According to DFT-r2SCAN, Cd2OsC6N6 (space group P-31m, No. 162) (300 K) has an a-axis lattice thermal conductivity of 2.6 W m⁻¹ K⁻¹, a κ_lat (b axis) of 2.6 W m⁻¹ K⁻¹ and a κ_lat (c axis) of 3.1 W m⁻¹ K⁻¹.
At the DFT-r2SCAN level, Li2B3O4F3 (space group P212121, No. 19) (300 K) shows a phonon thermal conductivity (κ_ph) of 1.5 W m⁻¹ K⁻¹, a monoisotopic lattice thermal conductivity of 1.5 W m⁻¹ K⁻¹, a lattice thermal diffusivity α_L of 0.66 mm²/s and a mode-heat-capacity-weighted average anharmonic linewidth as a percentage of frequency of 3.6.
At the DFT-r2SCAN level, HfTaP3O12 (space group R3c, No. 161) (300 K) shows an a-axis lattice thermal conductivity of 1.5 W m⁻¹ K⁻¹, a κ_lat (b axis) of 1.5 W m⁻¹ K⁻¹ and a κ_lat (c axis) of 1.2 W m⁻¹ K⁻¹.
At the r²SCAN+U level, V2CoK2O7 (space group P-421m, No. 113) (300 K) shows an a-axis lattice thermal conductivity of 1.5 W m⁻¹ K⁻¹, a κ_lat (b axis) of 1.5 W m⁻¹ K⁻¹ and a κ_lat (c axis) of 0.69 W m⁻¹ K⁻¹.
According to DFT-r2SCAN, Mg4P6N12S (space group I-43m, No. 217) (300 K) has a phonon thermal conductivity (κ_ph) of 42 W m⁻¹ K⁻¹, a κ_lat (grain size 100 nm) of 13 W m⁻¹ K⁻¹ and a lattice thermal diffusivity α_L of 22 mm²/s.
According to DFT-r2SCAN, Sn3WP6O24 (space group R3, No. 146) (300 K) has a phonon thermal conductivity (κ_ph) of 1.3 W m⁻¹ K⁻¹, a monoisotopic lattice thermal conductivity of 1.3 W m⁻¹ K⁻¹, a κ_lat (grain size 100 nm) of 1.2 W m⁻¹ K⁻¹, a lattice thermal diffusivity α_L of 0.68 mm²/s and a mode-heat-capacity-weighted average anharmonic linewidth as a percentage of frequency of 2.6.
According to DFT-r2SCAN, AuLa3O6 (space group P2/m, No. 10) (300 K) has an a-axis lattice thermal conductivity of 3.1 W m⁻¹ K⁻¹, a κ_lat (b axis) of 3.5 W m⁻¹ K⁻¹ and a κ_lat (c axis) of 1.9 W m⁻¹ K⁻¹.
At the DFT-r2SCAN level, LaC2IO6 (space group C2/c) (at 300 K) shows an a-axis lattice thermal conductivity of 3.2 W m⁻¹ K⁻¹, a κ_lat (b axis) of 2.6 W m⁻¹ K⁻¹ and a κ_lat (c axis) of 4.4 W m⁻¹ K⁻¹.
According to DFT-r2SCAN, Mo2Cu3O9 (space group P-1, No. 2) (300 K) has a phonon thermal conductivity (κ_ph) of 1.4 W m⁻¹ K⁻¹, a monoisotopic lattice thermal conductivity of 1.4 W m⁻¹ K⁻¹, a κ_lat (grain size 100 nm) of 1.3 W m⁻¹ K⁻¹, a lattice thermal diffusivity α_L of 0.59 mm²/s and a mode-heat-capacity-weighted average anharmonic linewidth as a percentage of frequency of 4.0.
At the DFT-r2SCAN level, Mn2OsC6N6 (space group P-31m, No. 162) (300 K) shows an a-axis lattice thermal conductivity of 3.1 W m⁻¹ K⁻¹, a κ_lat (b axis) of 3.1 W m⁻¹ K⁻¹ and a κ_lat (c axis) of 4.2 W m⁻¹ K⁻¹.
At the DFT-r2SCAN level, MgCN2 (space group R-3m, No. 166) (300 K) shows a phonon thermal conductivity (κ_ph) of 30 W m⁻¹ K⁻¹, a monoisotopic lattice thermal conductivity of 31 W m⁻¹ K⁻¹, a κ_lat (grain size 100 nm) of 22 W m⁻¹ K⁻¹, a lattice thermal diffusivity α_L of 12 mm²/s and a mode-heat-capacity-weighted average anharmonic linewidth as a percentage of frequency of 1.1.
At the DFT-r2SCAN level, ZrTaP3O12 (space group R3c, No. 161) (300 K) shows an a-axis lattice thermal conductivity of 1.7 W m⁻¹ K⁻¹, a κ_lat (b axis) of 1.7 W m⁻¹ K⁻¹ and a κ_lat (c axis) of 1.3 W m⁻¹ K⁻¹.
According to DFT-r2SCAN, V2Sr2O7 (space group C2/m, No. 12) (300 K) has an a-axis lattice thermal conductivity of 4.0 W m⁻¹ K⁻¹, a κ_lat (b axis) of 2.1 W m⁻¹ K⁻¹ and a κ_lat (c axis) of 2.5 W m⁻¹ K⁻¹.
At the r²SCAN+U level, AgFe(SeO4)2 (space group C2/m) (at 300 K) shows a κ_lat (b axis) of 2.0 W m⁻¹ K⁻¹.
At the DFT-r2SCAN level, Sr2S2O7 (space group Cm, No. 8) (300 K) shows a phonon thermal conductivity (κ_ph) of 2.3 W m⁻¹ K⁻¹, a monoisotopic lattice thermal conductivity of 2.3 W m⁻¹ K⁻¹, a κ_lat (grain size 100 nm) of 1.8 W m⁻¹ K⁻¹, a lattice thermal diffusivity α_L of 1.2 mm²/s and a mode-heat-capacity-weighted average anharmonic linewidth as a percentage of frequency of 2.9.
According to r²SCAN+U, GeVO4 (space group I-4, No. 82) (600 K) has a phonon thermal conductivity (κ_ph) of 2.2 W m⁻¹ K⁻¹, a monoisotopic lattice thermal conductivity of 2.2 W m⁻¹ K⁻¹, a κ_lat (grain size 100 nm) of 2.1 W m⁻¹ K⁻¹, a lattice thermal diffusivity α_L of 1.1 mm²/s, a volumetric heat capacity at constant volume of 2.09 MJ/(m³ K) and a mode-heat-capacity-weighted average anharmonic linewidth as a percentage of frequency of 6.5.
At the r²SCAN+rVV10 level, GeOSe (space group P21/c, No. 14) (300 K) shows an a-axis lattice thermal conductivity of 0.75 W m⁻¹ K⁻¹, a κ_lat (b axis) of 2.6 W m⁻¹ K⁻¹ and a κ_lat (c axis) of 3.7 W m⁻¹ K⁻¹.
According to DFT-r2SCAN, wurtzite InN (space group P63mc) (at 600 K) has an a-axis lattice thermal conductivity of 45 W m⁻¹ K⁻¹, a κ_lat (b axis) of 45 W m⁻¹ K⁻¹ and a κ_lat (c axis) of 51 W m⁻¹ K⁻¹.
At the DFT-r2SCAN level, Cu7LaO12 (space group Im-3, No. 204) (300 K) shows a phonon thermal conductivity (κ_ph) of 19 W m⁻¹ K⁻¹, a κ_lat (grain size 100 nm) of 8.9 W m⁻¹ K⁻¹ and a lattice thermal diffusivity α_L of 5.8 mm²/s.
At the r²SCAN+rVV10 level, talc (Mg3Si4O12H2) (space group P-1, No. 2) (300 K) shows an a-axis lattice thermal conductivity of 24 W m⁻¹ K⁻¹ and a κ_lat (b axis) of 25 W m⁻¹ K⁻¹. In experiments on Mg3Si4O12H2 (P-1), the thermal conductivity is 11.5 W/(m K) (talc, in the basal plane, parallel to cleavage plane, average).
At the DFT-r2SCAN level, SbB3O6 (space group C2, No. 5) (600 K) shows an a-axis lattice thermal conductivity of 6.0 W m⁻¹ K⁻¹, a κ_lat (b axis) of 2.7 W m⁻¹ K⁻¹ and a κ_lat (c axis) of 2.8 W m⁻¹ K⁻¹.
At the DFT-r2SCAN level, V4SnO12 (space group C2, No. 5) (300 K) shows a phonon thermal conductivity (κ_ph) of 1.5 W m⁻¹ K⁻¹, a monoisotopic lattice thermal conductivity of 1.6 W m⁻¹ K⁻¹, a κ_lat (grain size 100 nm) of 1.4 W m⁻¹ K⁻¹, a lattice thermal diffusivity α_L of 0.77 mm²/s and a mode-heat-capacity-weighted average anharmonic linewidth as a percentage of frequency of 2.9.
According to r²SCAN+U, MoO5S (space group P-1, No. 2) (300 K) has a phonon thermal conductivity (κ_ph) of 6.5 W m⁻¹ K⁻¹, a monoisotopic lattice thermal conductivity of 6.5 W m⁻¹ K⁻¹, a κ_lat (grain size 100 nm) of 4.1 W m⁻¹ K⁻¹, a lattice thermal diffusivity α_L of 3.0 mm²/s and a mode-heat-capacity-weighted average anharmonic linewidth as a percentage of frequency of 2.7.
At the DFT-r2SCAN level, SrHf4P6O24 (space group R-3, No. 148) (300 K) shows a phonon thermal conductivity (κ_ph) of 1.3 W m⁻¹ K⁻¹, a monoisotopic lattice thermal conductivity of 1.3 W m⁻¹ K⁻¹, a κ_lat (grain size 100 nm) of 1.1 W m⁻¹ K⁻¹, a lattice thermal diffusivity α_L of 0.67 mm²/s and a mode-heat-capacity-weighted average anharmonic linewidth as a percentage of frequency of 3.1.
According to r²SCAN+rVV10, AlKH4P4O14 (space group P-1, No. 2) (300 K) has a phonon thermal conductivity (κ_ph) of 2.9 W m⁻¹ K⁻¹, a monoisotopic lattice thermal conductivity of 2.9 W m⁻¹ K⁻¹, a κ_lat (grain size 100 nm) of 2.4 W m⁻¹ K⁻¹, a lattice thermal diffusivity α_L of 1.4 mm²/s and a mode-heat-capacity-weighted average anharmonic linewidth as a percentage of frequency of 2.1.
According to r²SCAN+U, Na3NiCO7P (space group P21/m, No. 11) (300 K) has a κ_lat (b axis) of 2.6 W m⁻¹ K⁻¹.
At the DFT-r2SCAN level, Ba3P4O13 (space group P-1, No. 2) (300 K) shows a phonon thermal conductivity (κ_ph) of 0.81 W m⁻¹ K⁻¹, a monoisotopic lattice thermal conductivity of 0.81 W m⁻¹ K⁻¹, a lattice thermal diffusivity α_L of 0.44 mm²/s and a mode-heat-capacity-weighted average anharmonic linewidth as a percentage of frequency of 3.8.
At the DFT-r2SCAN level, K2B12H12 (space group Fm-3, No. 202) (600 K) shows a phonon thermal conductivity (κ_ph) of 0.48 W m⁻¹ K⁻¹, a monoisotopic lattice thermal conductivity of 0.49 W m⁻¹ K⁻¹, a κ_lat (grain size 100 nm) of 0.47 W m⁻¹ K⁻¹, a lattice thermal diffusivity α_L of 0.20 mm²/s and a mode-heat-capacity-weighted average anharmonic linewidth as a percentage of frequency of 5.5.
According to DFT-r2SCAN, BiP3O9 (space group P21/c, No. 14) (600 K) has a κ_lat (b axis) of 1.4 W m⁻¹ K⁻¹.
According to r²SCAN+U, Fe2P2O7 (space group P21/c, No. 14) (300 K) has a phonon thermal conductivity (κ_ph) of 1.9 W m⁻¹ K⁻¹, a monoisotopic lattice thermal conductivity of 1.9 W m⁻¹ K⁻¹, a κ_lat (grain size 100 nm) of 1.7 W m⁻¹ K⁻¹, a lattice thermal diffusivity α_L of 0.76 mm²/s and a mode-heat-capacity-weighted average anharmonic linewidth as a percentage of frequency of 4.2.
At the DFT-r2SCAN level, SrSO4 (space group P21/c) (at 300 K) shows a phonon thermal conductivity (κ_ph) of 2.0 W m⁻¹ K⁻¹, a monoisotopic lattice thermal conductivity of 2.0 W m⁻¹ K⁻¹, a κ_lat (grain size 100 nm) of 1.7 W m⁻¹ K⁻¹, a lattice thermal diffusivity α_L of 0.94 mm²/s and a mode-heat-capacity-weighted average anharmonic linewidth as a percentage of frequency of 2.2. In experiments on SrSO4 (celestite, Pnma), the thermal conductivity is 1.88 W/(m K) (single crystal, 273 K, crystal orientation unknown).
According to DFT-r2SCAN, BaSO4 (space group Pnma, No. 62) (300 K) has an a-axis lattice thermal conductivity of 1.2 W m⁻¹ K⁻¹, a κ_lat (b axis) of 1.1 W m⁻¹ K⁻¹ and a κ_lat (c axis) of 0.98 W m⁻¹ K⁻¹. In experiments on it, the thermal conductivity is 1.33 W/(m K) (barite, polycrystal, 298 K) and the thermal conductivity is 1.72 W/(m K) (barite, single crystal, 273 K, crystal orientation unknown).